Relaxed structures from a DFT study of the reaction CH3OH* → CH3O* + H* on Ru(10-15) precovered with 8.9 CO per nm²

They can include metastable forms and reference structures, such as a clean host or a free molecule. Learned potentials proposed many of the starting structures, and made any amorphous part.

A slab (C12O12Ru80), relaxed in rev-vdW-DF2 with the first 40 atoms held:
104
Lattice="12.5651 0 0 -1.1695 10.7792 0 0 0 25" pbc="T T F"
Ru 6.883 0.747 6
Ru 6.591 3.442 6
Ru 6.299 6.136 6
Ru 6.006 8.831 6
Ru 0.308 0.034 6.134
Ru 0.016 2.728 6.134
Ru -0.276 5.423 6.134
Ru -0.569 8.118 6.134
Ru 4.544 1.856 6.803
Ru 4.252 4.551 6.803
Ru 3.96 7.246 6.803
Ru 3.667 9.941 6.803
Ru 10.535 1.143 6.937
Ru 10.242 3.838 6.937
Ru 9.95 6.533 6.937
Ru 9.657 9.227 6.937
Ru 2.498 0.271 7.607
Ru 2.205 2.966 7.607
Ru 1.913 5.661 7.607
Ru 1.621 8.355 7.607
Ru 8.196 2.252 7.741
Ru 7.903 4.947 7.741
Ru 7.611 7.642 7.741
Ru 7.318 10.337 7.741
Ru 0.159 1.381 8.411
Ru -0.134 4.075 8.411
Ru -0.426 6.77 8.411
Ru -0.718 9.465 8.411
Ru 6.149 0.667 8.544
Ru 5.857 3.362 8.544
Ru 5.564 6.057 8.544
Ru 5.272 8.752 8.544
Ru 10.385 2.49 9.214
Ru 10.092 5.185 9.214
Ru 9.8 7.88 9.214
Ru 9.508 10.574 9.214
Ru 3.81 1.777 9.348
Ru 3.518 4.471 9.348
Ru 3.225 7.166 9.348
Ru 2.933 9.861 9.348
Ru 8.337 0.903 10.005
Ru 8.053 3.599 9.992
Ru 7.748 6.294 10.002
Ru 7.47 8.991 9.992
Ru 1.77 0.197 10.113
Ru 1.462 2.887 10.118
Ru 1.177 5.577 10.127
Ru 0.879 8.273 10.114
Ru 6.005 2.006 10.764
Ru 5.704 4.714 10.766
Ru 5.414 7.395 10.769
Ru 5.118 10.109 10.767
Ru 11.948 1.292 10.894
Ru 11.69 3.999 10.934
Ru 11.37 6.696 10.887
Ru 11.097 9.38 10.927
Ru 3.934 0.424 11.639
Ru 3.619 3.125 11.571
Ru 3.342 5.819 11.637
Ru 3.052 8.51 11.572
Ru 9.634 2.403 11.726
Ru 9.337 5.105 11.693
Ru 9.045 7.788 11.695
Ru 8.76 10.501 11.73
Ru 1.315 4.223 12.322
Ru 1.563 1.551 12.44
Ru 0.99 6.897 12.431
Ru 0.734 9.631 12.403
Ru 7.607 0.829 12.464
Ru 7.325 3.518 12.54
Ru 7.015 6.214 12.459
Ru 6.743 8.912 12.539
Ru 11.843 2.703 13.119
Ru 10.941 10.701 13.118
Ru 11.513 5.319 13.204
Ru 11.18 8.045 13.225
Ru 5.282 1.903 13.313
Ru 4.971 4.66 13.315
Ru 4.712 7.297 13.319
Ru 4.417 10.046 13.33
C 1.662 1.903 14.316
C 1.395 6.584 14.272
C 1.196 9.714 14.256
C 7.919 3.562 14.353
C 10.319 6.576 14.389
C 7.315 8.981 14.357
C 11.397 4.006 14.716
C 10.694 9.286 14.701
C 6.009 0.667 14.794
C 4.79 3.258 14.798
C 5.461 6.023 14.777
C 4.321 8.643 14.83
O 9.556 6.46 15.272
O 1.65 6.409 15.386
O 1.404 9.77 15.389
O 1.739 2.08 15.458
O 8.232 3.576 15.461
O 7.601 9.019 15.471
O 10.476 9.537 15.824
O 6.435 0.717 15.886
O 4.471 3.213 15.924
O 11.276 3.776 15.857
O 5.909 6.073 15.861
O 4.067 8.593 15.972
